When ordered Ga0.8Al0.2As0.2P0.2Sb0.6 [Cm] (uniaxial [001] strain of -3%) is calculated with PBE, the calculated energy band gap is 0.3 eV. When ZrHf2O6 [Immm] is calculated with HSE06@PBE, the calculated energy band gap is 5.4 eV.